Calculated properties

| crystal | functional | computed direct band gap [eV] | median of the optical transition energies [eV] |
|---|---|---|---|
| orthorhombic AgAlO₂ | DD-PBE0 | 3.131 | 10.64 |